DFT results

## Ge(110), with one F on each top Ge atom, etch step (*Ge)(*GeF)GeF2 + HF(g) → (*Ge)GeF3 + *GeHF (HF breaking the Ge-Ge chain bond; once the site has reacted with 1 F2), 1.36 nm² cell
r2SCAN+rVV10 results
Ge-F distance at the transition state (a bond that the reaction forms): 2.02 Å
Ge-H distance at the transition state (a bond that the reaction forms): 2.09 Å
scissile F–H bond length in the transition structure: 1.01 angstrom
scissile Ge–Ge bond length in the transition-state geometry: 3.35 angstrom